DFT results

Formula & Space group & System & Method & Remark & Swap energy ΔE_swap for two nearby atoms [eV] \\
\hline
γ-Nb4N3 & I4/mmm, no. 139 & interchange of one N atom and one Nb atom, charge: 0 & r²SCAN & ends as another defect, in which an exchanged atom lies far from the site that it was given & 9.25 \\
eulytite (Bi4Si3O12) & - & interchange of one Bi atom and one Si atom, charge: 0 & r²SCAN & - & 2.97 \\
BaYMn2O5 & P4/mmm, no. 123 & interchange of one Mn atom and one Y atom, charge: 0 & r²SCAN+U & - & 2.24 \\
CsEuSiS4 & P212121 & Eu and Si on each other's sites, charge: 0 & r²SCAN+rVV10 & ends as another defect, in which an exchanged atom lies far from the site that it was given & 2.43 \\